Simulation summary

monoclinic Cu$_3$Cr$_2$F$_{17}$ [C2/m, no. 12], element: Cr by r²SCAN+U+V (U and V by linear response) -> DFT+U+V bandgap E$_g$ (r2SCAN functional) 2.39 eV